Calculated properties

ωB97X-D3(BJ) gives gaseous MoH5⁺ (triplet, rearranged, cation of: molybdenum pentahydride) a minimum Mo-H distance of 1.647 Å.